{"formula": "B2 LuAu", "case": "under biaxial strain of +1.5% in the (001) plane", "xc": "PBE+D3(BJ)", "remark": "doubtful", "energy relative to the unstrained cell [meV/atom]": 4.861}
{"formula": "tin silicide (SnSi3)", "sg": "P-4m2", "case": "under biaxial strain of +1.5% in the (001) plane", "xc": "optB88-vdW", "energy relative to the unstrained cell [meV/atom]": 4.131, "mean in-plane stress, positive in tension [GPa]": 1.733}
{"formula": "B1 strontium selenide", "case": "(001) plane strained biaxially by +3%, remaining dimensions unchanged", "xc": "optB88-vdW", "energy relative to the unstrained cell [meV/atom]": 18.37, "mean in-plane stress, positive in tension [GPa]": 2.912}
{"formula": "Al2AsSb", "sg": "P-4m2", "case": "uniaxial strain ε = -2.4% along [001]", "xc": "PET-OMat-S (machine-learned potential)", "energy relative to the unstrained cell [meV/atom]": 2.935, "uniaxial stress, positive in tension [GPa]": -1.391}
{"formula": "zinc-blende ZnSe", "sg": "F-43m", "case": "-2% uniaxial strain along [111]", "xc": "MACE-MPA-0 (machine-learned potential)", "energy relative to the unstrained cell [meV/atom]": 2.766, "uniaxial stress, positive in tension [GPa]": -1.854}
{"formula": "rutile stannic oxide", "sg": "P42/mnm", "case": "under biaxial strain of -2% in the (001) plane", "xc": "revTPSS", "energy relative to the unstrained cell [meV/atom]": 10.79, "mean in-plane stress, positive in tension [GPa]": -6.073}
{"formula": "zincblende beryllium telluride", "case": "under biaxial strain of +2.25% in the (001) plane", "xc": "DFT (PBEsol)", "energy relative to the unstrained cell [meV/atom]": 7.032, "mean in-plane stress, positive in tension [GPa]": 2.224}
{"formula": "Ruddlesden-Popper barium orthostannate", "case": "uniaxial strain ε = +0.8% along [001]", "xc": "PET-OMat-S (machine-learned potential)", "energy relative to the unstrained cell [meV/atom]": 0.468, "uniaxial stress, positive in tension [GPa]": 1.082}
{"formula": "rocksalt scandium monosulfide", "sg": "Fm-3m", "case": "+2.4% [001] uniaxial strain, lateral dimensions fixed", "xc": "PET-MAD-S 1.6 (machine-learned potential)", "energy relative to the unstrained cell [meV/atom]": 6.952, "uniaxial stress, positive in tension [GPa]": 5.024}
{"formula": "zirconium oxide (ZrO2)", "sg": "P42/nmc", "case": "under biaxial strain of +3% in the (001) plane", "xc": "PET-OMat-S (machine-learned potential)", "energy relative to the unstrained cell [meV/atom]": 32.14, "mean in-plane stress, positive in tension [GPa]": 14.09}
{"formula": "beta-lithium antimonide", "case": "(001) plane strained biaxially by +1.6%, remaining dimensions unchanged", "xc": "CHGNet 0.3.0 (machine-learned potential)", "energy relative to the unstrained cell [meV/atom]": 1.436, "mean in-plane stress, positive in tension [GPa]": 0.862}
{"formula": "rhombohedral KNbO3", "sg": "R3m", "case": "+1% uniaxial strain along [0001]", "xc": "PET-OMAD-S (machine-learned potential)", "energy relative to the unstrained cell [meV/atom]": 0.787, "uniaxial stress, positive in tension [GPa]": 1.931}
{"formula": "In", "sg": "I4/mmm", "case": "+2.4% uniaxial strain along [100], other dimensions held", "xc": "r2SCAN meta-GGA", "remark": "doubtful", "energy relative to the unstrained cell [meV/atom]": 1.288}
{"formula": "SiGe", "sg": "Pmma", "case": "-0.5% biaxial strain in the (001) plane", "xc": "PET-OMat-S (machine-learned potential)", "energy relative to the unstrained cell [meV/atom]": 0.470, "mean in-plane stress, positive in tension [GPa]": -0.688}
{"formula": "B2AsSb", "sg": "P-4m2", "case": "under biaxial strain of -1.5% in the (001) plane", "xc": "DFT (PBEsol)", "energy relative to the unstrained cell [meV/atom]": 5.868, "mean in-plane stress, positive in tension [GPa]": -4.020}
{"formula": "α-quartz SiO2", "sg": "P3121", "case": "+2.4% biaxial strain in the (0001) plane", "xc": "DFT (PBE)", "energy relative to the unstrained cell [meV/atom]": 3.742, "mean in-plane stress, positive in tension [GPa]": 1.816}